Calculated properties

Within DFT-HSE06, Cu4 Sb1 Sn1 (space group C2/m, #12) (in the unit cell of Au₄SnSb) is found to have a calculated electronic band gap of 0.00 eV.

Within DFT-PBEsol, Ag2 Cu1 (space group Fmmm, #69) (remark: doubtful: the cells may differ in a second way, such as a distortion that only some of them made, so their differences needn't come from the stated change) is found to have a volume per atom of 14.9 Å3/atom.

Within DFT (LDA), Ba2 O4 Pb1 Sr1 (space group Cmmm, #65) is found to have a formation energy from the elements of -2.54 eV per atom.

Hf1 Mo1 S3 Te1 (space group P3m1, #156) (+0.8% (0001) biaxial strain) was studied in r2SCAN+rVV10, where its electronic density of states near the Fermi level (within about 0.2 eV) equals 0.311 states/eV per atom, its strain energy equals 1.838 meV/atom and its half-trace of the in-plane stress tensor (compression negative) equals 1.661 GPa.

K2PbF6 (space group P-3m1) was studied in HSE06+BSE, where its Eb (lowest direct exciton) equals 2.808 eV, its EX (lowest bright state) equals 3.389 eV and its 589 nm refractive index with excitonic contributions included equals 1.601.

YPt2NiB (space group P4/mmm) was studied in r2SCAN+rVV10, where its formation energy from the elements equals -0.67 eV per atom.

Within DFT-r2SCAN, Ge1 Ni2 Y1 (space group R3̄m, #166) is found to have an electronic density of states near the Fermi level (within about 0.2 eV) of 0.579 states/eV per atom, a Fermi-surface average of vF of 5.379 10⁵ m/s, a directionally averaged bare plasma frequency of 5.618 eV, a bare in-plane plasma frequency ωp,ab of 6.251 eV, a c-axis unscreened plasma energy of 4.066 eV and an orientation-averaged ρλ product of 9.649 10⁻¹⁶ Ω m².

Within r2SCAN+D4, Rb2 S2 Te1 (space group Cmc2₁, #36) is found to have a direction-averaged hole mass mh (harmonic mean) of 1.571 m0.

ordered RbGaSe₀.₅Te₁.₅ (space group C2, #5) was studied in DFT-PBEsol, where its transverse elastic wave velocity in the polycrystal equals 1.387 km s⁻¹ and its Debye temperature ΘD from the average sound velocity equals 141.2 K.

ordered Mg₀.₅Hg₀.₅PbP₂ (space group I4̄, #82) was studied in PET-MAD-S 1.6 (machine-learned potential), where its compression modulus equals 56 GPa.

Within PET-OMAD-S (machine-learned potential), Au1 Rb3 S1 Se1 (space group R3c, #161) (remark: without LO-TO splitting) is found to have a top zone-centre optical mode of 333 cm^-1.

Zn3Ag (space group Cmmm) was studied in DFT-HSE06, where its volume per atom equals 15.5 Å3/atom.

Nb2O2IBr3 (space group P1) (+2% uniaxial strain along [010]) was studied in r2SCAN+D3(BJ), where its maximum first-shell bond length around oxygen equals 2.057 Å and its average lateral strain equals -0.547 %.

Within rev-vdW-DF2, Al1 Ir2 Zn1 (space group P4/mmm, #123) is found to have a compression modulus of 223 GPa.

HfIn2Zn (space group I-4m2) was studied in HISS, where its compression modulus equals 91 GPa.

Mg5 Sr1 (space group P6/mmm, #191) (in the unit cell of SrIn₅) was studied in DFT-r2SCAN, where its bulk resistivity × MFP, c direction equals 13.14 10⁻¹⁶ Ω m².

Au1 Ga1 Zr1 (space group F4̄3m, #216) was studied in rSCAN, where its volume per atom equals 20.5 Å3/atom.

Within DFT-r2SCAN, Ge1 Hf1 O8 Zr2 (space group Cmm2, #35) is found to have a formation energy from the elements of -3.18 eV per atom.

Within DFT-r2SCAN, RbCd4P2As (space group R-3m) (+1% biaxial strain in the (0001) plane) is found to have an a of 4.452 Å, a lattice constant c of 36.87 Å, a density of 5.291 g/cm³, an average distance from each atom to its closest neighbor of 2.731 Å, a shortest P nearest-neighbour distance of 2.573 Å and a maximum first-shell bond length around phosphorus of 2.608 Å.

N6 P1 Ta1 Zn4 (space group Cm, #8) was studied in DFT-HSE06, where its formation energy from the elements equals -0.51 eV per atom.

Cd1 S2 Sn1 (space group P4/mmm, #123) was studied in optB88-vdW, where its electronic density of states near the Fermi level (within about 0.2 eV) equals 0.173 states/eV per atom and its Fermi-surface average of vF equals 7.258 10⁵ m/s.

La2Co4Ge3As (space group Amm2) (on the lattice of La2Co4Sb3As) was studied in DFT-r2SCAN, where its calculated electronic band gap equals 0.00 eV.

Within WC, Fe7 Mn1 (space group Fm3̄m, #225) is found to have an electronic density of states near the Fermi level (within about 0.2 eV) of 1.422 states/eV per atom, a degree of spin polarisation around EF of -33.50 % and a largest local magnetic moment (spin contribution) of 2.821 μ_B.

Within DFT-HSE06, Ir1 Na1 Se2 (space group R3̄m, #166) is found to have a calculated minimum direct energy gap of 1.928 eV.